{"compound": "α-AlF₃(01-12) at its sixfold-coordinated site", "system": "reaction Al(N2H4)2* + 3 F* → Al vacancy + AlF3(N2H4)2(g) at a top Al atom (originally bonded to 6 F), 1.92 nm² slab cell", "method": "ωB97M-V//r2SCAN+rVV10", "remark": "not checked against measurements; a state may be metastable", "E_des of the etch product [eV]": 5.17}
{"compound": "LaCl₃(10-10) slab", "system": "reaction La(Me2amd)2* + Cl* → La vacancy + LaCl(Me2amd)2(g) (Me2amd = N,N'-dimethylacetamidinate) at a top La atom (originally bonded to 8 Cl), 1.96 nm² slab cell", "method": "RPBE//r2SCAN+rVV10", "remark": "not checked against measurements", "E_des of the etch product [eV]": 0.87}